Simulation summary

When the reaction Ga(CH3)3(g) → Ga(CH3)2* + CH3* (dissociative adsorption; Ga(CH3)2 goes to the N atom and CH3 to the Ga atom) at two top atoms that face each other across a trough (bare Ga and bare N) on clean GaN(10-10) (1.32 nm² cell) is calculated with r2SCAN+rVV10, the Ga-N distance at the transition state (a bond that the reaction forms) is 2.08 Å, the C-Ga distance at the transition state (a bond that the reaction forms) is 2.74 Å, the Ga-C distance at the transition state (a bond that the reaction breaks) is 2.06 Å and the lower bound on the transition state's imaginary frequency is 52 cm-1.